Simulation summary

trigonal Ti9In3C2 in P-3m1 was studied in r²SCAN, where its electronic density of states at the Fermi level N(E_F) equals 0.69 per eV per atom.

Within r²SCAN, hexagonal CuNbSe2 in P63mc is found to have an interband absorption onset energy of 1.12 eV, an α_s (opaque sample) of 57 %, a daylight transmission at 10 nm thickness of 34 %, a width of the hyperbolic frequency range of 0.00 eV and an average interband ε₂ between 800 and 2500 nm of 4.2.

Ni2SnTe in P-6m2 was studied in r²SCAN, where its V/N equals 17.4 Å^3/atom.

orthorhombic SrTm2S4 in Pnma was studied in r²SCAN shifted to the HSE06 gap (remark: 4f levels left out), where its calculated onset energy in excess of the band gap E_g equals 0.84 eV, its optical absorption edge at 10 μm⁻¹ (direct transitions only) equals 4.14 eV, its linear absorption coefficient (direct transitions, 589 nm) equals 0.00 per μm and its ideal solar cell efficiency for a 0.5 μm thick absorber with direct absorption only equals 1.5 %.